DFT results

## L11 PdAg (R$\bar{3}$m)
r2SCAN meta-GGA results
D$_{calc}$: 11.15 g/cm³
ΔE vs. competing phases: -8 meV/atom
atomization energy per atom: 3.56 eV atom⁻¹
total DOS at the Fermi energy: 0.48 per eV per atom

## CaIrB (Pnma)
r2SCAN meta-GGA results
D$_{calc}$: 7.19 g/cm³
ΔE vs. competing phases: 145 meV/atom
atomization energy per atom: 5.64 eV atom⁻¹
total DOS at the Fermi energy: 0.44 per eV per atom

## Ca6HfO8 (Fm-3m)
r2SCAN+rVV10 results
shear modulus G: 76 GPa
Young modulus: 186 GPa

## NH$_4$GaF$_4$ (I4/mcm)
r2SCAN+rVV10 results
D$_{calc}$: 3.15 g/cm³
ΔE vs. competing phases: 26 meV/atom
atomization energy per atom: 3.82 eV atom⁻¹